Calculated properties

rev-vdW-DF2 on r2SCAN+rVV10 geometries gives one Ti atom on free-standing pristine monolayer 1H-WS2 (remark: the same calculation in r2SCAN+rVV10 missed its lab check) a saddle-point energy for passing through, measured from the free-atom limit of 0.66 eV. r2SCAN+rVV10 gives Mo(NtBu)2(NMe2)2 adsorbed on TiN(111), with a full layer of NH in the places of the next N (molecular adsorption, coverage 0.68 nm⁻²) (remark: an idealized termination) an adsorbate charge state from Bader charge analysis (net charge, electron gain negative) of -0.01 e and a ΔWF on adsorption of -0.15 eV. TASK predicts that near-interface oxygen vacancy in a-Al2O3/a-SiO2 (2-coordinated site (all Si) in amorphous SiO2, 3.0 Å away from interface 2) (remark: one site in one model; a metastable level in HSE06; not converged with the cell's size; the same calculation in HSE06 missed its lab check) has a (+2/+1) charge transition level above the VBM of amorphous Al2O3 of 1.67 eV. ωB97M-V/SMD//B3LYP-D4 predicts that the first transition state in the aqueous cleavage of the Si-O bond of Si(OH)2-O in the ring Si(OH)2O(Si(OH)2O)2 (a cluster model of strained SiO2) by HF2⁻ (3 further explicit waters, etchant at 1 mol/L, associative path; at this point: Si-F forms) has a Wiberg index of the scissile Si–O bond to the leaving group of 0.65, an IAO charge on the central Si atom of 1.92 e, a leaving-oxygen IAO charge of -1.03 e and a Wiberg index of the developing Si···F bond of 0.18.